Simulation summary

Calculations on titanium disulphide (TiS2) [#62] with GGA-PBE yield a density of 3.88 g cm⁻³, an energy above the convex hull of competing phases of 285 meV per atom, a cohesive energy of 4.82 eV/atom and a N(E_F) of 0.09 per eV per atom. Measurements on TiS2 (CdI2 type, P-3m1) find a cohesive energy of 4.715 eV per atom. Measurements on TiS2 (P-3m1) find a density of 3.22 g/cm³ (293 K). With r2SCAN meta-GGA, we obtain for Cu2FeHfS4 [#7] a density of 5.38 g cm⁻³, a cohesive energy of 4.66 eV/atom and a N(E_F) of 0.344 per eV per atom. Calculations on RhBeAl [#62] with r2SCAN meta-GGA yield a density of 6.26 g cm⁻³, an energy above the convex hull of competing phases of 248 meV per atom, a cohesive energy of 4.90 eV/atom and a N(E_F) of 0.26 per eV per atom. Calculations on Zr2Ni6Zn [#12] with r2SCAN meta-GGA yield a density of 8.53 g cm⁻³, an energy above the convex hull of competing phases of 25 meV per atom, a cohesive energy of 4.93 eV/atom and a N(E_F) of 0.61 per eV per atom. With r2SCAN meta-GGA, we obtain for L21 Fe2VSi a density of 7.11 g cm⁻³, an energy above the convex hull of competing phases of -21 meV per atom, a cohesive energy of 5.03 eV/atom and a N(E_F) of 0.36 per eV per atom. Calculations on ordered Hg0.5Cd0.5F2 [#141] with GGA-PBE yield a density of 7.50 g cm⁻³, an energy above the convex hull of competing phases of 2 meV per atom and a cohesive energy of 2.71 eV/atom. Calculations on Ruddlesden–Popper Sr3Ti2O7 [I4/mmm] with GGA-PBE yield a density of 4.94 g cm⁻³, an energy above the convex hull of competing phases of -2 meV per atom and a cohesive energy of 6.19 eV/atom. With r2SCAN+rVV10, we obtain for Mg2SbI [P-3m1] a density of 4.15 g cm⁻³, an energy above the convex hull of competing phases of 39 meV per atom and a cohesive energy of 2.70 eV/atom. Calculations on MoPt2Zn [#123] with r2SCAN meta-GGA yield a density of 15.60 g cm⁻³, an energy above the convex hull of competing phases of 25 meV per atom, a cohesive energy of 5.08 eV/atom and a N(E_F) of 0.49 per eV per atom. Calculations on LiPbBO3 [#2] with r2SCAN meta-GGA yield a density of 5.13 g cm⁻³, an energy above the convex hull of competing phases of 4 meV per atom and a cohesive energy of 5.30 eV/atom. Calculations on V5Pd [#12] with GGA-PBE yield a density of 7.31 g cm⁻³, an energy above the convex hull of competing phases of 33 meV per atom, a cohesive energy of 5.16 eV/atom and a N(E_F) of 1.01 per eV per atom. Calculations on Na2UTiO6 [R-3] with r2SCAN meta-GGA yield a density of 5.75 g cm⁻³, an energy above the convex hull of competing phases of 30 meV per atom and a cohesive energy of 5.88 eV/atom.